At the r2SCAN+rVV10 level, tricarbonyl(1,3-cyclohexadiene)ruthenium adsorbed on bare Cu(111) slab (0.88 nm² cell) (remark: a lower, reacted state exists) shows a change in the cell's dipole moment on adsorption (positive if its positive end points outward) of 0.62 e Å, a change in work function on adsorption of -1.26 eV, a zero-point correction to the adsorption energy of -0.04 eV and a harmonic entropy of adsorption (250 °C, 1 bar) of -201 J/(mol K). At the B2GP-PLYP-D3(BJ)//ωB97X-D3(BJ) level, the gas-phase dissociative ionization e⁻ + AsO2H → AsO2 + H⁺ + 2 e⁻ (remark: not checked against measurements) shows a thermochemical threshold energy at 0 K of 15.97 eV. At the PBEsol on HSE06 geometries level, Ni incorporated on the Ga sublattice in beta-Ga2O3 (space group C2/m, #12) (charge -1, spin 1, on the Ga site with 6 O at a mean 2.00 Å, about Cs symmetry, nucleus: O with 3 Ga at 1.84 to 2.03 Å and 1 Ni at 2.06 Å, 2.06 Å from the atom with the most spin) shows an isotropic ¹⁷O hyperfine coupling a of -21.1 MHz, an axial ¹⁷O hyperfine coupling b (A∥ = a + 2b) of -5.94 MHz, a quadrupole coupling eQVzz/h of ¹⁷O of -2.83 MHz and a net spin on the atom (in its Voronoi cell) of 0.063 electrons. According to rev-vdW-DF2, CH3OH* → CH3O* + H* on N/Ti-terminated TiN(100) has a O-H distance in the transition state (breaking bond) of 1.29 Å, a magnitude of the transition state's imaginary frequency (rigid slab) of 975 cm-1, a net Bader charge on the adsorbate in the transition state of -0.16 e and a zero-point correction to the forward barrier of -0.16 eV. According to scalar-relativistic r2SCAN, an isolated neutral Al–Os atom pair (lowest electronic state found, the interaction energy over the bare nuclei's repulsion) (remark: not checked against measurements; lacks spin-orbit coupling, which matters here) has a screening function (1.5 Å apart) of 0.00111, a screening function (1.6 Å apart) of 0.000649, a screening function (1.8 Å apart) of 1.4e-05, a screening function (2 Å apart) of -0.000304 and a screening function (2.2 Å apart) of -0.000464. According to r²SCAN, the (221) twin grain boundary in monoclinic HfO2 (remark: not checked against measurements) has a work of separation to the crystal's plain, relaxed faces of 2.20 J/m² and a work of cleaving the perfect crystal on the boundary's planes of 3.91 J/m². According to PBEsol + Boltzmann transport with a constant mean free path, NbNiSi (space group Pnma, #62) (r2SCAN structure, axes b < a < c) (remark: not checked against measurements) has a transverse orbital magnetoresistance Δρ/ρ (averaged over three axes, with field times mean free path at 100 T nm) of 2.4 %, a transverse orbital magnetoresistance Δρ/ρ (averaged over three axes, with field times mean free path at 1000 T nm) of 52 %, a longitudinal orbital magnetoresistance Δρ/ρ (averaged over three axes, with field times mean free path at 100 T nm) of 1.4 % and a longitudinal orbital magnetoresistance Δρ/ρ (averaged over three axes, with field times mean free path at 1000 T nm) of 26 %. According to PBE0-D3(BJ)//ωB97X-D3(BJ), the gas-phase dissociation SiMe(vinyl) → Si(vinyl) + CH3 (remark: not checked against measurements) has a bond dissociation energy at 0 K of 3.04 eV. According to r2SCAN+rVV10, Y-doped ferroelectric orthorhombic HfO2 (Pca2_1, 12.5% of cation sites) with charge-compensating vacancies on 3.12% of the O sites and the dopants successively filling adjacent cation planes perpendicular to the a axis (stress-free, Hf28Y4O62 cell, single domain, axis 1 the long one and 3 along the polarization as counted from fluorite) (remark: not checked against measurements) has a piezoelectric constant e33 of -1.20 C/m², a piezoelectric constant e31 of -0.62 C/m², a piezoelectric constant e32 of -1.28 C/m², a piezoelectric constant e15 of -0.03 C/m² and a piezoelectric constant e24 of 0.76 C/m². At the rev-vdW-DF2 level, one carbon atom incorporated on the scandium sublattice of Al3Sc at 0.2 Å below the Al/Sc-terminated (111) face (C relaxes off the site) (remark: metastable, as a structure with a displaced host atom lies lower) shows a height of C above the clean surface's top atoms of -1.18 Å, a displacement of C from the lattice site of 1.91 Å, a distance from C to the nearest Al of 1.99 Å, a distance from C to the nearest Sc of 2.31 Å, a Bader charge of C of -2.88 e and a largest displacement of a host atom of 0.17 Å. According to GGA-PBEsol, polar orthorhombic (Pca21) ZrO2 with Gd on 3.12% of the cation sites, Sc on 3.12% of the cation sites and compensating vacancies on 1.56% of the O sites (stress-free, one quasi-random Zr30GdScO63 cell, single domain, axis 1 the long one and 3 along the polarization as counted from fluorite) (remark: not checked against measurements) has a piezoelectric constant e33 of -1.39 C/m², a piezoelectric constant e31 of -1.27 C/m², a piezoelectric constant e32 of -1.57 C/m², a piezoelectric constant e15 of -0.20 C/m² and a piezoelectric constant e24 of 0.78 C/m². At the DD-PBE0 on HSE06 geometries level, Ga on Si's site next to interstitial Fe in diamond cubic Si (space group Fd-3m) (charge 0, spin 3/2, about C3v symmetry, nucleus: Fe with 9 Si at 2.44 to 2.80 Å and 1 Ga at 2.49 Å, part of the defect and with the most spin) shows a net spin on the atom (in its Voronoi cell) of 2.568 electrons. According to r2SCAN + Boltzmann transport with a constant relaxation time, SrAg2Ge2 (space group I4/mmm, #139) (r2SCAN structure) (remark: this method missed its lab check on Hall coefficients for a constant mean free path; a component's sign depends on the scattering that is assumed) has an ordinary weak-field Hall coefficient at 295 K (negative if electron-like) (field along a) of -0.826 ×10⁻¹⁰ m³/C, an ordinary weak-field Hall coefficient at 295 K (negative if electron-like) (field along c) of -0.758 ×10⁻¹⁰ m³/C and an ordinary weak-field Hall coefficient at 295 K (negative if electron-like) (averaged over directions) of -0.804 ×10⁻¹⁰ m³/C. At the r2SCAN-D4//ωB97X-D3(BJ) level, the reaction GaCl3(AsH3)(g) → GaCl2(AsH3)(g) + Cl(g) (remark: not checked against measurements) shows a bond dissociation energy at 0 K of 4.23 eV. At the r2SCAN+rVV10 level, P42/nmc tetragonal Hf0.5Zr0.5O2, Ga on 6.25% of cation sites, compensating O vacancies on 1.56% of O sites (clamped to the polar phase's (111) plane at 0% biaxial strain, in its own lowest orientation, one quasi-random Hf15Zr15Ga2O63 cell) (remark: not checked against measurements; the tetragonal cell is distorted, and is tetragonal only on average) shows a mean optical permittivity of 4.85. According to r2SCAN+rVV10, the reaction Ge-O + HF → Ge-F + H-O of one molecule with one Ge-O bond in GeO2 in the amorphous state (at one 1.76 Å bond picked as typical, with the attacked Ge bonded to O at 1.74, O at 1.76, O at 1.76 and O at 1.77 Å, and the leaving O to 2 Ge at an angle of 126° to the bond, with the molecule beside it, before it reacts) (remark: a learned potential made the glass) has a Bader charge of the attacked Ge of 2.48 e, a Bader charge of the leaving O of -1.25 e, a Bader charge of the molecule's F of -0.80 e and a Bader charge of the transferred H of 0.76 e. At the BEEF-vdW on rev-vdW-DF2 geometries level, an ordered monolayer of the phosphonic acid C8H19O3P (R-PO(OH)2 → RPO3* + H2, R = octyl) on unmodified cobalt (0001) (3.81 molecules per nm², 1 per cell) (remark: not checked against measurements) shows a reaction energy per molecule (from the uncoated surface and the gas, negative if favourable) of -0.92 eV and a work function of the uncoated surface of 5.14 eV. At the HSE06 on r2SCAN+rVV10 geometries level, a Pca2_1 ZrO2 (100) slab in vacuum (6 cation layers) (polar axis c, in-plane lattice relaxed, with areas as cut, bare) (remark: not checked against measurements; the film left that phase as it relaxed, and what it became depends on the search; the k-mesh can miss a band edge) shows an ionisation energy (mean of both faces) of 9.08 eV, an electron affinity (mean of both faces) of 3.53 eV and a computed band gap (counting any surface states) of 5.5 eV. According to harmonic transition-state theory on rev-vdW-DF2, the reaction cyclo[CCCHCHCHCH]* → CCHCHCHCHC* on Si-terminated Mo3Si(110) (remark: this method missed its lab check on barriers) has a log10 of the forward rate constant in s⁻¹ (200 °C) of -1.4, a log10 of the forward rate constant in s⁻¹ (300 °C) of 1.2, a log10 of the forward rate constant in s⁻¹ (400 °C) of 3.1 and a log10 of the backward rate constant in s⁻¹ (300 °C) of 4.5. At the B3LYP-D4/C-PCM level, the third intermediate in the aqueous cleavage of the Ti-O bond of Ti(OH)3-OTi(OH)3 (a cluster model of TiO2) by H3PO4 (3 further explicit waters, etchant at 1 mol/L, a path on which the metal first binds the new group; at this point: with the bond whole and a new group other than water on the metal) shows a Ti-O distance (bond to the leaving group) of 2.118 Å. At the ωB97M-V/SMD//B3LYP-D4 with 12 explicit outer waters level, the aqueous-phase ligand substitution step [Zr(OH)2(H2O)6]²⁺ + HF ⇄ [ZrF(OH)(H2O)6]²⁺ + H2O (remark: not checked against measurements, and ωB97M-V/SMD's mean absolute error on binding constants is 1.8 log units) shows a log10 of the equilibrium constant at 25 °C of 7.0 and a standard Gibbs energy of reaction at 25 °C of -39.7 kJ/mol. At the optB88-vdW//r2SCAN+rVV10 level, the reaction O-H* + Mo(PhEt)2 → O-Mo(PhEt)(PhEt·H)* (Mo(PhEt)2 = bis(ethylbenzene)molybdenum) at a full inhibitor layer of acetic acid (bound by AcOH + OH* → C2H3O2* + H2O; 3.4 per nm²), less one molecule per cell, on a-SiO2 (4.1 OH/nm²) (1.45 nm² cell) (remark: not checked against measurements; one patch of a glass that a learned potential made; the slab has a lower form) shows a reaction energy (from the separated reactants to the adsorbed products) of 0.22 eV. At the rev-vdW-DF2 level, SiCl3F on Si-terminated h-MoSi2(10-11) (remark: this method missed its lab check on binding energies) shows a harmonic free energy of adsorption at 10 Pa (200 °C) of 0.80 eV, a harmonic free energy of adsorption at 10 Pa (300 °C) of 1.04 eV and a harmonic free energy of adsorption at 10 Pa (400 °C) of 1.27 eV. At the rev-vdW-DF2 level, the reaction TiI2* → TiI* + I* on Al-terminated γ-TiAl(110) shows a Ti-I distance in the transition state (breaking bond) of 3.81 Å, a magnitude of the transition state's imaginary frequency (rigid slab) of 11 cm-1, a net Bader charge on the adsorbate in the transition state of -0.51 e and a zero-point correction to the forward barrier of -0.01 eV.